Calculated properties

an As vacancy near the interface of HfO2 on Ga-terminated GaAs(001), 1.8 Å into the GaAs from interface 1, the upper cation-terminated (001) face of GaAs against HfO2, at a site bonded to 4 Ga
functional: HISS
remark: one site in one model; a metastable level in HSE06; the defect moves or rebonds away from this site; includes a wider rearrangement of the stack; not converged with the cell's size; the same calculation in HSE06 missed its lab check
defect transition level (-2/-3) above EV of GaAs: 0.45 eV

amorphous Ga-Zn-O with Ga:Zn = 1:2, O atom (bonded to 2 Ga and 2 Zn; 2.74 Å from the defect) at an O vacancy holding one H (charge +1; as H on metal; the missing O was bonded to 3 Ga; nearest metals Ga at 1.8 Å, Ga at 1.9 Å, Ga at 2.5 Å, Zn at 3.4 Å and Zn at 3.6 Å)
functional: HSE06 on r2SCAN geometries
remark: such values missed their lab check; a learned potential made the glass; includes a lasting rearrangement of the glass
¹⁷O quadrupole coupling constant (C_Q): -3.50 MHz

water-solvated [Co(C4H3O6)(H2O)3] complex, octahedral, singlet, ligand bound by 1 alcohol O and 2 carboxyl O, protonated at alcohol O; ligand, in any protonation state: L-tartrate
functional: B3LYP-D4/C-PCM with 12 explicit outer waters
average of the Co–O(alcohol) bond lengths: 1.872 Å
average Co–O(carboxyl) bond length: 1.905 Å
average Co–OH₂ bond length: 1.947 Å
number of hydrogen bonds donated to outer-sphere water molecules: 6
number of H-bonds accepted from outer-shell waters: 6

CoSi in P213, random distribution of interstitial oxygen, c = 12.0/100 per lattice site, FM starting guess, static ions, averaged over current directions, 1/ρ = 1/ρ_↑ + 1/ρ_↓
functional: LDA + Kubo-Greenwood on PBEsol geometries
remark: not checked against measurements; spin mixing could raise it; unreliable and perhaps mostly an artifact, as the method gives even the perfect crystal a sizable resistivity; the host has few or slow carriers, so it may be off severalfold; functionals differ widely on it; a cell changed shape, which a film might not allow; not fully relaxed
ρ_res: 332 micro-ohm cm
concentration-normalised residual resistivity of the defects: 28 μΩ cm per % of sites

TiO2(001) (anatase, hydroxylated, terminal OH at 4.7 nm⁻²), surface Ti atom (bonded to 6 O; 1.5 Å below the adsorbate-free surface's top heavy atom) beside intact adsorbed SiH2Cl2, coverage = 0.78/nm2
functional: r2SCAN ΔSCF on r2SCAN+rVV10 geometries
remark: its lab check passed, but had no case like this; the real surface's full reconstruction is left out; partly dissociated, with a bond stretched by over 18%; less sure for a transition metal in a compound
XPS chemical shift of Ti 2p3/2 from the substrate component: -0.15 eV
Ti 2p3/2 initial-state shift vs. the substrate line: -0.40 eV
Ti 2p3/2 XPS shift due to final-state effects, measured from the substrate's own peak: 0.25 eV

thermal atomic layer deposition of nickel on Ni(111) from cyclopentadienylnickel nitrosyl and then CH3OH, doses: 10 Pa for 2 s then 100 Pa for 10 s, with 5 s purges
functional: a mean-field microkinetic model on r2SCAN+rVV10//rev-vdW-DF2 (worse than guessing on published processes)
remark: this model missed its lab check; the model has no sink for the precursor's carbon, so any that stays limits growth; no growth of Ni, with solid C favoured; that may be false, as this functional puts deposition too far uphill
net growth per cycle (GPC) of Ni at 100 °C: 0.00 atoms/nm²
net growth per cycle (GPC) of Ni at 200 °C: 0.00 atoms/nm²
net growth per cycle (GPC) of Ni at 300 °C: 0.00 atoms/nm²
net growth per cycle (GPC) of Ni at 400 °C: 0.015 atoms/nm²

carbon outdiffusion at the molybdenum (100) surface, 1.3 C nm⁻², initial state: lowest-energy site 2.15–4.3 Å deep, final state: lowest-energy site ≤ 2.15 Å deep
functional: RPBE on rescaled rev-vdW-DF2 geometries
remark: the same calculation in rev-vdW-DF2 missed its lab check
overall classical barrier height (ZPE excluded): 1.42 eV

O_i point defect near the interface of a-Hf0.5Zr0.5O2 on a-SiO2, depth of 1.2 Å in amorphous Hf0.5Zr0.5O2 from interface 1, 3 Zr neighbor(s) in charge state +1, 3 Zr neighbor(s) in charge state -2
functional: HSE06
remark: one site in one model; includes a wider rearrangement of the stack; the defect moves or rebonds away from this site; not converged with the cell's size; this method missed its lab check
thermodynamic charge-state transition energy (0/-2) measured from the valence band top of amorphous Hf0.5Zr0.5O2: 1.56 eV
(0/-2) charge transition level below the CBM of amorphous Hf0.5Zr0.5O2: 3.75 eV
thermodynamic charge-state transition energy (0/-2) measured from the valence band top of amorphous SiO2: 2.32 eV
(0/-2) charge transition level below the CBM of amorphous SiO2: 5.15 eV

amorphous SiO2 with a surface OH density of 4.1 nm⁻², band of the Si-O stretch of O bonded to Hf and Si (mixed with the bend of OH bonded to Si; motion of the slab's own bonds; the lower in wavenumber of 2 such; 2 modes per cell) at the reacting site after the step O-H* + O-Hf(NEtMe)3* → (O)2Hf(NEtMe)2* + HNEtMe (earlier: Hf(NEtMe)4 binds at O-H and loses NEtMe as HNEtMe), 1.5 nm² supercell
functional: rev-vdW-DF2
remark: not checked against measurements; one small patch, and a learned potential made the glass; the product may have lower forms
per-cell infrared absorption intensity for light polarized normal to the surface: 10 km/mol

free-standing HfO2 slab (parent phase: monoclinic P21/c, orientation: (001), cation layers: 6), 2×1 cell, bare faces, 1 barium in place of hafnium and 1 oxygen vacancy per 53 Å² cell, dopants in the middle layers
functional: r2SCAN on r2SCAN+rVV10 geometries
remark: not checked against measurements
Ba solution energy with rock-salt BaO as the Ba source and monoclinic HfO2 as the sink: 2.304 eV per Ba
absolute change in vacuum-level offset upon doping: 0.11 eV

gas-phase dissociative ionization e⁻ + Zr(GeH3)(NMe2)3 → Zr(NMe2)3 + GeH3⁺ + 2 e⁻
functional: r2SCAN-D4//ωB97X-D3(BJ)
remark: not checked against measurements
reaction threshold energy from thermochemistry at 0 K: 10.95 eV

reaction Ti(cyclo[CCHCHCHCH])(N(CH3)2)3* → Ti(N(CH3)2)3* + cyclo[CCHCHCHCH]* on Si/Ti-terminated C54-TiSi2(131) (axes a < b < c)
functional: harmonic transition-state theory on optB88-vdW//rev-vdW-DF2
remark: the same calculation in rev-vdW-DF2 missed its lab check on barriers; the barrier may be too low, as DFT didn't follow the whole path
log10(k_rev/s⁻¹) at 300 °C, per site at unit coverages: -8.2

alpha-Al2O3 in R-3c, La_Al-Cu_i associate, charge +3, spin 1, about C1 symmetry, nucleus: Al with 6 O at 1.80 to 1.98 Å and 1 Cu at 2.27 Å, 2.27 Å from the atom with the most spin
functional: DD-PBE0 on HSE06 geometries
remark: the isotropic part lacks core polarization
isotropic component of the aluminum-27 hyperfine interaction: -6.45 MHz
b(²⁷Al) = (A∥ − A_iso)/2: 0.63 MHz

β-Si3N4, Hf_Si-V_N associate, N site surrounded by 3 Si atoms averaging 1.73 Å away, m_tot(q = -1) = 0 μB, m_tot(q = -2) = 1 μB, q = -2 not in its ground-state configuration
functional: HSE06
remark: such energies were too low in their lab check
vertical PL energy, conduction band electron captured by the defect at q = -1: 0.13 eV
vertical photoionisation energy for electron release from charge state -2: 1.43 eV
Eem^vert (h⁺ capture, initial q = -2): 4.34 eV
vertical photoionisation energy for hole release from charge state -1: 5.64 eV

adsorbed Ni monomer on Cu(100) stretched biaxially by 3%
functional: r2SCAN+rVV10
adatom–Cu bond length (shortest) at the lowest-barrier diffusion transition state: 2.27 Å
height above the topmost atom of the clean surface at the saddle point of the lowest-barrier hop: 1.71 Å
net atomic charge from Bader analysis at the saddle of the easiest hop: 0.06 e
absolute Hirshfeld spin moment of the adatom at the saddle point of the easiest hop: 1.09 μ_B

amorphous In-Ga-Zn oxide (In:Ga:Zn = 1:1:4), O atom (bonded to 1 In and 2 Zn at 1.89 to 2.09 Å), defect-free, quenched sample 5
functional: r2SCAN
remark: such values missed their lab check; a learned potential made the glass
¹⁷O quadrupole coupling constant (C_Q): 2.20 MHz
electric-field-gradient (EFG) asymmetry η: 0.28

GaN, As_N-F_N associate, charge +1, spin 1/2, about C1 symmetry, nucleus: N with 4 Ga at 1.92 to 1.96 Å, 3.37 Å from the atom with the most spin, mean of 2 alike
functional: r2SCAN on HSE06 geometries
remark: this charge is never the stable one; the sign means little, as η is near 1
¹⁴N nuclear quadrupole coupling constant: -0.34 MHz

a-In–Ga–Zn–O with cation ratio In:Ga:Zn = 3:2:1, In atom (bonded to 5 O; to 6 O without the defect; 2.36 Å from the defect) at an O vacancy (charge +2; the missing O was bonded to 4 In; nearest metals In at 2.4 Å, In at 2.4 Å, In at 2.6 Å, In at 2.7 Å and Ga at 3.3 Å)
functional: r2SCAN
remark: such values missed their lab check, which had only other elements; a learned potential made the glass; includes a lasting rearrangement of the glass
QCC C_Q for In-115: 149 MHz
electric-field-gradient (EFG) asymmetry η: 0.86

amorphous Ga-Zn oxide (Ga:Zn = 1:1), O atom (bonded to 2 Ga and 2 Zn; to 1 Ga and 3 Zn without the defect; 3.52 Å from the defect) at interstitial H (charge -1; as a hydroxyl; nearest metals Zn at 2.4 Å, Zn at 2.5 Å, Ga at 2.6 Å, Ga at 2.7 Å and Zn at 2.7 Å)
functional: LAK on r2SCAN geometries
remark: such values missed their lab check; a learned potential made the glass; metals trap two of the electrons; includes a lasting rearrangement of the glass
¹⁷O quadrupole coupling constant (C_Q): -3.68 MHz

amorphous In-Ga-Zn oxide (In:Ga:Zn = 2:3:1), O atom (bonded to 1 In, 2 Ga and 1 Zn; 3.41 Å from the defect) at an O vacancy (charge 0; the missing O was bonded to 1 In, 1 Ga and 2 Zn; nearest metals Ga at 1.3 Å, Zn at 1.8 Å, Zn at 1.9 Å, In at 2.4 Å and In at 3.3 Å)
functional: LAK on r2SCAN geometries
remark: such values missed their lab check; a learned potential made the glass; the sign means little, as η is near 1
¹⁷O quadrupole coupling constant (C_Q): -2.76 MHz

zinc-blende GaP in F-43m, Re on Ga's site, in its lowest form at each charge
functional: DD-r2SCAN
remark: not checked against measurements
(0/+) donor level above the valence band: 0.41 eV
pressure coefficient of the (+1/0) transition level relative to the valence band maximum: -15 meV/GPa
d(EC − ET)/dp, +1/0 level: -3 meV/GPa

baddeleyite (ZrO2), Ca_Zr-V_O associate, charge -1, spin 1/2, on the O site with 3 Zr at a mean 2.09 Å, about C1 symmetry, nucleus: Zr with 7 O at 2.06 to 2.27 Å, 3.4 Å from the atom with the most spin
functional: DD-PBE0 on HSE06 geometries
remark: hardly checked against measurements for such a metal; the orbital term is left out, and may be large; the isotropic part lacks core polarization
⁹¹Zr dipolar hyperfine term T (A∥ = a_iso + 2T): 0.45 MHz

N vacancy with added OH near the interface of Al2O3 on GaN(0001), 1.5 Å deep in GaN, interface 1, Ga-face (0001) GaN/Al2O3
functional: HSE06
remark: one site in one model; the passivant doesn't stay bonded at the defect; this method missed its lab check
defect transition level (+2/0) above EV of GaN: 2.10 eV

zircon-type HfSiO4, vanadium at the Hf position, net magnetization 1 μB (q = 0), 2 μB (q = -1)
functional: HSE06
remark: the carrier changes its orbital on the way; from an extrapolated curve; such barriers missed their lab check, and real ones can be far lower
classical hole capture barrier at charge -1 from the configuration coordinate diagram: 0.56 eV

InP, Cd_In-Si_In associate, charge 0, Cs symmetry, local vibrational mode: the 3rd highest of 8 found about its light atoms
functional: r2SCAN
remark: further local modes may be missing
mode kinetic energy fraction on the defect Si: 0.59
greater of the fractional contributions to the mode kinetic energy from the 2 P neighbours 2.32 Å away from the Si of the defect: 0.19
squared amplitude of the normalised mass-weighted eigenvector on a P atom 2.32 Å from the defect Si, smaller of 2 such values: 0.17
angle between ⟨110⟩ and the displacement of the defect Si atom: 2 deg

a Si dangling bond (backed by two Si and one O) near the interface of SiO2 on Si(001) (model 3), 0.7 Å into the Si from interface 2, total charge 0, reaction: Si-H + H′2 → Si-H′ + HH′
functional: r2SCAN+rVV10
remark: one path at one site in one model; the products have a lower arrangement; the same calculation in HSE06 missed its lab check
E_final − [E(isolated neutral passivated site) + E(H2, gas)]: 0.77 eV

Si at the Σ19 (331)[1-10] symmetric tilt grain boundary in fcc Al, one solute atom per 0.87 nm²
functional: PBEsol
remark: the same calculation in r2SCAN missed its lab check
ΔE_seg for the most stable segregation site, bulk Al substitutional reference (negative = attractive): -0.26 eV

AlN, Ge_Al-Zn_Al associate, charge -1, spin 1/2, about C1 symmetry, nucleus: Al with 4 N at 1.89 to 1.90 Å, 5.22 Å from the atom with the most spin
functional: DD-PBE0 on HSE06 geometries
remark: this charge is never the stable one; the isotropic part lacks core polarization
isotropic component of the aluminum-27 hyperfine interaction: 13.7 MHz
b(²⁷Al) = (A∥ − A_iso)/2: 0.45 MHz

As2Se3 in C2/m, vanadium (V, which isn't a vacancy) on As's site, on the 4i site with 6 Se neighbours at a mean 2.68 Å
functional: r2SCAN+rVV10
d_min(V–Se), q = -2: 2.46 Å
magnitude of the V displacement from its lattice site for defect charge -2: 0.22 Å
d_min(V–Se), q = -3: 2.57 Å
magnitude of the V displacement from its lattice site for defect charge -3: 0.20 Å

ordered AlSb0.5As0.5 in P-4m2, Ti_i, atomically ordered alloy
functional: r2SCAN+rVV10 with HSE06 band edges
remark: a lower state may be missing
zero-phonon energy for electron capture at a centre of charge +2: 0.87 eV
relaxation energy for electron capture in charge state +2: 0.10 eV
photoluminescence linewidth at room temperature for recombination of a conduction-band electron with the defect in charge state +2: 0.17 eV

amorphous Ga2O3, Ga atom (bonded to 5 O; to 4 O without the defect; 2.31 Å from the defect) at interstitial H (charge +1; as a hydroxyl; nearest metals Ga at 2.3 Å, Ga at 2.6 Å, Ga at 2.7 Å, Ga at 2.7 Å and Ga at 2.9 Å)
functional: HSE06 on r2SCAN geometries
remark: such values missed their lab check; a learned potential made the glass; the sign means little, as η is near 1
⁷¹Ga C_Q: 17.4 MHz

hydrogen-passivated Si(100)-2×1 surface with one hydrogen atom on each dimer atom, etch step (*Si)2(*SiH)SiF + HF(g) + H2O(g) → (*Si)(*SiH)SiF2 + *SiH + H2O(g) (HF breaking the Si-Si back bond, with H2O as the proton's relay; doped with As; As in place of a subsurface Si, two bonds from the site), 1.18 nm² supercell
functional: HSE06-D3(BJ)//r2SCAN+rVV10
remark: not checked against measurements; a state is metallic, and so sensitive to the k-mesh; for very heavy doping, and the dopant's effect is uncertain by about 0.1 eV; its electronic state is in doubt
ΣE(isolated products) − ΣE(isolated reactants): -0.52 eV
ΔE (separated reactants → adsorbed products): -0.90 eV
desorption energy of the gas-phase product: 0.38 eV